At the r2SCAN level, the (110) surface plane of Al5Ir4Nb in P4/mmm (6.3 Å film) shows a calculated bandgap of 0.00 eV.

At the HISS level, the (11-20) surface of MgHg3SeTe3 in R3m (6.8 Å film) shows a calculated bandgap of 1.94 eV.

At the HISS level, the (010) surface plane of ZnCd2MgO4 in C2/m (6.3 Å film) shows a calculated bandgap of 2.19 eV.

According to HSE03, the (110) surface plane of AlRh2Ta in P4/mmm (6.1 Å film) has a calculated bandgap of 0.00 eV.

At the HSEsol level, SnPb3MgS5 in R3m shows a calculated bandgap of 0.43 eV.

According to HSE06, the (11-20) surface plane of AgNa4I5 in R-3m (4.5 Å film) has a calculated bandgap of 3.88 eV.

According to PBEsol+DMFT, the (100) surface of Fe2Co5Si in Pbam (4.8 Å film) has a calculated bandgap of 0.00 eV.

According to r2SCAN, a (100) film of Rb2AuCuTe2 (about 8 Å thick (on the ordered crystal's own axes), with K for the outermost Rb) has a calculated bandgap of 1.64 eV.

At the HSE06 level, the (110) surface plane of CuIrMg4 in P4/mmm (9.1 Å film) shows a calculated bandgap of 0.00 eV.

According to r²SCAN+D3(BJ), Au4As4SeS3 in P1 has a calculated bandgap of 0.54 eV.

According to HSE06, a (001) film of MgHf4N5 (about 9 Å thick ({100} on the underlying cubic axes), with Zn for the outermost Mg) has a calculated bandgap of 0.00 eV.

According to r2SCAN, the (11-20) surface plane of ZnPd2Ba6 in P-31m (7.9 Å film) has a calculated bandgap of 0.00 eV.